Q: What does r²SCAN give for Cl8Li3Ru (No. 21)?
A: The m$_{h}$* along a is 1.2 m_e, the hole effective mass along the c axis is 12 m_e and the hole effective mass along the b axis is 39 m_e.

Task: estimate the r²SCAN result for Sr$_{3}$Ga$_{2}$(SeO$_{3}$)$_{6}$ (R-3c).
Answer: m$_{h}$* (ab plane) 13 m_e and hole effective mass along the c axis 37 m_e

Q: What does r²SCAN+rVV10 give for C$_{14}$H$_{13}$O$_{5}$P (P-1)?
A: The effective hole mass at 10 degrees from the direction perpendicular to the a–c plane is 4.5 m_e and the hole mass 9° off the c-axis is 10 m_e.

Q: What does r²SCAN+rVV10 give for AgNb2PS10 (C2/c)?
A: The hole mass 6° off the c-axis is 7.3 m_e, the hole effective mass along the b axis is 15 m_e and the hole effective mass at 6° from the normal to the bc plane is 20 m_e.

Q: What does r²SCAN+rVV10 give for CsBiZn$_{2}$Br$_{8}$ (R-3)?
A: The m$_{h}$* (ab plane) is 4.4 m_e and the hole effective mass along the c axis is 45 m_e.

Q: What does r²SCAN+rVV10 give for Ca3SbP (C2/m)?
A: The m$_{h}$* (⊥ bc plane) is 0.19 m_e, the hole effective mass along the c axis is 0.59 m_e and the hole effective mass along the b axis is 0.80 m_e.

Task: estimate the r²SCAN+rVV10 result for Sr$_{2}$MgBi$_{2}$ (Cmc2$_{1}$).
Answer: hole effective mass along the c axis 0.34 m_e, hole effective mass along the b axis 0.66 m_e and m$_{h}$* along a 0.95 m_e

Task: estimate the r²SCAN+rVV10 result for C$_{15}$H$_{24}$N$_{2}$O$_{4}$ (P1).
Answer: hole eff. mass (3° from [110]) 3.7 m_e and hole eff. mass (6° from [1−10]) 6.3 m_e

Q: What does r²SCAN+rVV10 give for MgPuI$_{6}$ (P-31m)?
A: The m$_{h}$* (ab plane) is 1.2 m_e and the hole effective mass along the c axis is 2.5 m_e.

Task: estimate the r²SCAN+rVV10 result for C$_{15}$H$_{16}$N$_{2}$O$_{2}$ (P-1).
Answer: hole eff. mass (10° from [1−10]) 10 m_e and hole eff. mass (16° from [11−1]) 29 m_e

Q: What does r²SCAN+rVV10 give for C$_{10}$H$_{9}$N$_{3}$O$_{2}$S$_{2}$ (P-1)?
A: The hole eff. mass (10° from [1−11]) is 1.9 m_e, the hole effective mass at 32° from the normal to the bc plane is 5.8 m_e and the hole eff. mass (22° from [011]) is 21 m_e.

Q: What does r²SCAN+U give for UPuO$_{4}$ (R-3m)?
A: The m$_{h}$* (ab plane) is 2.3 m_e and the hole effective mass along the c axis is 5.1 m_e.

Task: estimate the r²SCAN result for Y$_{5}$O$_{4}$(SeO$_{3}$)$_{2}$Br$_{3}$ (C2/m).
Answer: hole effective mass at 8 degrees from the crystallographic a direction 5.3 m_e, hole effective mass along the b axis 5.7 m_e and hole effective mass at 8 degrees from the direction perpendicular to the ab plane 20 m_e

Task: estimate the r²SCAN+rVV10 result for C$_{12}$H$_{17}$NO$_{4}$ (P-1).
Answer: hole effective mass at 14 degrees from the crystallographic a direction 4.4 m_e, hole effective mass at 15 degrees from the direction perpendicular to the ab plane 8.6 m_e and hole effective mass m$_{h}$* at 8° from [010] 30 m_e

Q: What does r²SCAN+U give for Ba$_{6}$Mn$_{5}$O$_{15}$ (R32)?
A: The hole effective mass along the c axis is 17 m_e.

Q: What does r²SCAN+U give for MnFe$_{3}$(PO$_{4}$)$_{4}$ (Pm)?
A: The hole effective mass along the b axis is 0.62 m_e and the m$_{h}$* along a is 5.7 m_e.